DFT results

FePt (space group R-3m) by DFT (LDA) => net magnetization 1.50 μB per atom [experiment: FePt (L1_0, P4/mmm): saturation moment per atom 1.7 μB (approximate value, magnetometry)]